First-principles data

r2SCAN ΔSCF predicts that an In atom (with a share of the trapped electrons; neighbours O at 2.19, 2.21, 2.31 and 2.31 Å; nearest metal In at 2.83 Å; 3.45 Å from the defect) at interstitial H (charge -1; as a hydroxyl; nearest metals Ga at 2.5 Å, In at 2.7 Å, Zn at 3.0 Å, In at 3.4 Å and In at 3.5 Å) in a-InGaZnO4 obtained at a quenching rate of 270 K ps⁻¹ (remark: not checked against measurements; a learned potential made the glass; it may ionize in a larger cell; metals trap two of the electrons, and in HSE06 such forms are almost never as stable as charge +1; without the cell's charged background, about 0.2 eV higher per unit of positive charge) has an indium 3d core-level binding energy minus its mean value in the film without defects of -0.69 eV.
LAK ΔSCF on r2SCAN geometries gives an In atom (neighbours O at 2.13, 2.15, 2.18, 2.18 and 2.36 Å; H at 1.94 Å; nearest metal In at 3.28 Å; 1.94 Å from the defect) at an O vacancy holding one H (charge +1; as H on metal; the missing O was bonded to 4 In; nearest metals In at 2.0 Å, In at 2.1 Å, In at 2.4 Å, In at 2.4 Å and In at 3.7 Å) in In2O3 in the amorphous state (remark: not checked against measurements; a learned potential made the glass; without the cell's charged background, about 0.2 eV higher per unit of positive charge) an indium 3d core-level binding energy minus its mean value in the film without defects of 0.14 eV.
LAK ΔSCF on r2SCAN geometries gives an In atom (neighbours O at 2.07, 2.08, 2.12 and 2.15 Å; nearest metal Zn at 3.04 Å; 2.39 Å from the defect) at an O vacancy (charge +2; the missing O was bonded to 2 In and 1 Zn; nearest metals Zn at 2.0 Å, In at 2.4 Å, In at 2.5 Å, In at 3.4 Å and In at 3.5 Å) in amorphous 5:1:3 indium-gallium-zinc oxide (remark: not checked against measurements; a learned potential made the glass; without the cell's charged background, about 0.2 eV higher per unit of positive charge) an indium 3d core-level binding energy minus its mean value in the film without defects of 0.77 eV.
PBEsol ΔSCF on r2SCAN geometries gives a V_N-In_Ga pair in hexagonal GaN (charge +1, atom: In with 3 N at 2.15 to 2.16 Å, part of the defect) (remark: such values missed their lab check, which had only other elements) an In 3d core-level shift with respect to In_Ga in the 0 charge state of 0.51 eV.